Simulation summary

r2SCAN+rVV10 predicts that MgHg3F6 in R32 has an average volume per atom of 16.2 A^3/atom.
isotropic Eliashberg theory in r2SCAN predicts that ScTi2AlC in P4/mbm has a Tc (iso. Eliashberg, r2SCAN) of 0.1 K.
HSE06 gives Cu3Ga4AsSe6 in R3 a calculated direct gap Eg^dir of 1.36 eV.
GGA-PBE predicts that TlBiSe2 in Amm2 has a formation energy per atom of -0.35 eV/atom.
r2SCAN+rVV10 with independent particles and HSE06's gap predicts that AgCaTeF in P4/nmm has an ε∞ (IPA) of 6.52, a variation of the optical absorption onset with polarisation of 0.86 eV, a theoretical maximum solar cell efficiency for a film 500 nm thick of 15.7 % and an optical absorption coefficient α at 589 nm of 0.00 per μm.
r2SCAN, of the electrons alone, at long wavelengths predicts that Nd2Ti2O5Se2 in Cmmm has an index of refraction of 2.406 and a refractive index anisotropy (Δn) of 0.260.
r2SCAN+rVV10 predicts that LuYRh4 in F-43m has a mean absorption cross section per unit volume of a small sphere in water at wavelengths from 700 to 1350 nm of 3.0 μm² per μm³ and a mean absorption cross section per unit volume of a small sphere in water at wavelengths from 400 to 700 nm of 12.7 μm² per μm³.
r²SCAN gives LiBeSb in F-43m an average energy of the polar LO modes of 41 meV.
r2SCAN+rVV10 predicts that WOCl4 in I4 has a density of 4.09 g/cc, an E_compound − E_competing phases of -37 meV atom⁻¹ and a cohesive energy per atom of 4.19 eV/atom. Experiment gives WOCl4 (I4) a density of 3.95 g/cm³ (tetragonal).
r2SCAN+rVV10 gives BaH2S2 in Cmc21 a min ω_opt(Γ) of -119 cm-1 and a top of the phonon spectrum at Γ with the LO–TO correction applied of 2645 cm-1.
r²SCAN gives BaHg2F6 in I4/mmm a formation energy per atom of -2.43 eV/atom.
r2SCAN+rVV10 gives TiF2 in Fm-3m a density of 4.27 g/cc and a cohesive energy per atom of 5.48 eV/atom. Measurements on TiF2 (phase not stated) find a density of 3.79 g/cm³ (powder, 298 K).